DFT results

formula, case, theory, remark, ν̃_harm [cm-1]
(101)-oriented alpha-cristobalite SiO₂ with 4.9 Q3 Si-OH surface sites per nm², "band of the O-H stretch of OH bonded to Hf (the highest in wavenumber of 3 such; one mode per cell) at the reacting site before the step Hf-O-H* + GaMe3 → Hf-O-GaMe2* + CH4 (earlier: HfCl4 binds at O-H and loses Cl as HCl, then H2O replaces the grafted group's Cl with OH, releasing HCl (three times)), 1.6 nm² cell", PBEsol, such values missed their lab check in r2SCAN+rVV10, 3828